First-principles data

## α-In$_{2}$Se$_{3}$-type Ga$_{2}$SeTe$_{2}$ monolayer ordered Se-Ga-Te-Ga-Te upward, relaxed from a polar start, fourfold metal below and sixfold above
r²SCAN+rVV10 results
remark: not checked against measurements; rough, as the gap is nearly or fully closed; the polar form is unstable; another form is lower than the polar one
d(Ga–Se) for 4-fold coordinated Ga: 2.52 Å
d(Ga–Te) for 4-fold coordinated Ga: 2.55 Å
d$_{min}$(Ga–Te) for Ga with CN = 6: 2.70 Å
largest Ga–Te interatomic distance for Ga with 6 neighbours: 2.88 Å